DFT results

r²SCAN run on Li2PdBr4 [P4/mmm, #123] finished: hole mass (harmonic mean over directions) = 1.446 m_e
LDA run on TiCrAlC [P3m1, #156], ordered, space group P3m1, 33% unlike pairs (remark: doubtful: it includes the strain energy of another functional's geometry) finished: energy of formation = -0.51 eV/atom